DFT results

[r²SCAN] LiCaN (#62): shear modulus of elasticity = 43 GPa, elastic modulus (E) = 109 GPa
[r²SCAN] double perovskite Ca2AlNbO6: shear modulus of elasticity = 111 GPa, elastic modulus (E) = 277 GPa
[r2SCAN+rVV10] Ba3GaO (Pm-3m): shear modulus of elasticity = 18 GPa, elastic modulus (E) = 46 GPa
[r2SCAN+rVV10] SnP2Se6 (#146): shear modulus of elasticity = 15 GPa, elastic modulus (E) = 37 GPa
[r2SCAN+U] Li4CrCl6F (R3m): shear modulus of elasticity = 11 GPa, elastic modulus (E) = 28 GPa
[r²SCAN] Sc2Zr2O7 (#227): shear modulus of elasticity = 86 GPa, elastic modulus (E) = 223 GPa
[r2SCAN+rVV10] Mg2Ga2Te2S3 (#164): shear modulus of elasticity = 23 GPa, elastic modulus (E) = 57 GPa
[r²SCAN] MgAg5Zn4 (#123): shear modulus of elasticity = 32 GPa, elastic modulus (E) = 86 GPa